Simulation summary

| Crystal | Theory | Remark | Hole barrier height [eV] |
|---|---|---|---|
| GaN covered by Ga₀.₉Sc₀.₁O₁.₅ | r2SCAN with hybrid band edges | a learned potential made the glass | 1.101 |